Calculated properties

We ran rev-vdW-DF2 on r2SCAN+rVV10 geometries on one Cu atom on free-standing pristine graphene (remark: the same calculation in r2SCAN+rVV10 missed its lab check) and found that its adsorption energy at the most stable site, relative to the isolated atom (positive = bound) is 0.38 eV and its energy at the penetration transition state, referenced to the free atom is 7.92 eV.
When one Cr adatom on freestanding monolayer h-BN with a single V_B, in-plane lattice expanded by 4% biaxially is calculated with rev-vdW-DF2 on r2SCAN+rVV10 geometries (remark: the same calculation in r2SCAN+rVV10 missed its lab check), the adsorption energy at the most stable site, relative to the isolated atom (positive = bound) is 9.61 eV, the energy at the penetration transition state, referenced to the free atom is -9.00 eV, the energy of the lowest-energy site referenced to the adatom on the pristine sheet is -9.32 eV and the energy relative to an adatom on the pristine sheet at the transition state for passing through is -8.71 eV.
When single Fe atom on freestanding 1T-ZrS2 monolayer with two S vacancies at nearest sites on opposite faces is calculated with rev-vdW-DF2 on r2SCAN+rVV10 geometries (remark: the same calculation in r2SCAN+rVV10 missed its lab check; the empty opening is metastable), the adsorption energy at the most stable site, relative to the isolated atom (positive = bound) is 4.16 eV, the energy at the penetration transition state, referenced to the free atom is -2.98 eV, the energy of the lowest-energy site referenced to the adatom on the pristine sheet is 0.08 eV and the energy relative to an adatom on the pristine sheet at the transition state for passing through is 1.25 eV.
When the Ti-F pair (Ti on Al's site and interstitial F) in CuAl2 [I4/mcm] (θ phase structure, 96-site supercell) is calculated with PBEsol on rescaled r2SCAN geometries (remark: not checked against measurements; the interaction reaches far, so further shells and periodic images may matter), the maximum binding energy among the configurations examined (attraction positive) is 0.166 eV.
When the Al_Cu + C_i defect complex in copper [Fm-3m, #225] (separated by 4.04 Å, 1 host atom adjacent to both, 6 Cu around C, 108-site supercell) is calculated with RPBE on rescaled r2SCAN geometries (remark: not checked against measurements; may not be converged with the k-mesh), the binding energy of the complex (positive if association is favoured) is 0.021 eV.
We ran RPBE on r2SCAN+rVV10 geometries on an Ag adatom on a free-standing 1H-MoS2 monolayer with a single top-side S vacancy, biaxially stretched by 6% (remark: the same calculation in r2SCAN+rVV10 missed its lab check) and found that its adsorption energy at the most stable site, relative to the isolated atom (positive = bound) is 2.28 eV, its energy at the penetration transition state, referenced to the free atom is 0.88 eV, its energy of the lowest-energy site referenced to the adatom on the pristine sheet is -1.93 eV and its energy relative to an adatom on the pristine sheet at the transition state for passing through is 1.23 eV.
When single Re atom on freestanding h-BN monolayer with a 21.8° tilt grain boundary of pentagon-heptagon (5-7) pairs containing B-B bonds is calculated with HSE06+rVV10 on r2SCAN+rVV10 geometries (remark: the same calculation in r2SCAN+rVV10 missed its lab check; a second code binds it more weakly), the adsorption energy at the most stable site, relative to the isolated atom (positive = bound) is 0.95 eV and the energy at the penetration transition state, referenced to the free atom is 1.14 eV.
We ran RPBE on r2SCAN+rVV10 geometries on an Na adatom on a free-standing 1H-MoS2 monolayer with a single top-side S vacancy, biaxially stretched by 2% (remark: the same calculation in r2SCAN+rVV10 missed its lab check) and found that its adsorption energy at the most stable site, relative to the isolated atom (positive = bound) is 2.06 eV, its energy at the penetration transition state, referenced to the free atom is 4.32 eV, its energy of the lowest-energy site referenced to the adatom on the pristine sheet is -0.88 eV and its energy relative to an adatom on the pristine sheet at the transition state for passing through is 5.51 eV.
We ran RPBE on r2SCAN+rVV10 geometries on one In atom on free-standing monolayer 1T-PtSe2 with one Pt vacancy (remark: the same calculation in r2SCAN+rVV10 missed its lab check; a much deeper state that heals the lattice may be missing; a lower state that displaces an atom of the sheet isn't counted) and found that its adsorption energy at the most stable site, relative to the isolated atom (positive = bound) is 1.90 eV and its energy of the lowest-energy site referenced to the adatom on the pristine sheet is -0.80 eV.
We ran RPBE on r2SCAN+rVV10 geometries on single Sc atom on S-deficient freestanding monolayer 1H-WS2, one S atom removed from the top surface (remark: the same calculation in r2SCAN+rVV10 missed its lab check) and found that its adsorption energy at the most stable site, relative to the isolated atom (positive = bound) is 4.03 eV, its energy at the penetration transition state, referenced to the free atom is 2.56 eV, its energy of the lowest-energy site referenced to the adatom on the pristine sheet is -2.85 eV and its energy relative to an adatom on the pristine sheet at the transition state for passing through is 3.74 eV.
When single Nb atom on freestanding 1H-WS2 monolayer with an S divacancy formed by removing the top and bottom S atoms of one column is calculated with HSE06+rVV10 on r2SCAN+rVV10 geometries (remark: the same calculation in r2SCAN+rVV10 missed its lab check), the adsorption energy at the most stable site, relative to the isolated atom (positive = bound) is 5.14 eV, the energy at the penetration transition state, referenced to the free atom is -1.14 eV, the energy of the lowest-energy site referenced to the adatom on the pristine sheet is -3.04 eV and the energy relative to an adatom on the pristine sheet at the transition state for passing through is 0.96 eV.
We ran rev-vdW-DF2 on r2SCAN+rVV10 geometries on isolated aluminum atom on a free-standing hexagonal BN monolayer with a divacancy (remark: the same calculation in r2SCAN+rVV10 missed its lab check) and found that its adsorption energy at the most stable site, relative to the isolated atom (positive = bound) is 7.65 eV and its energy of the lowest-energy site referenced to the adatom on the pristine sheet is -7.33 eV.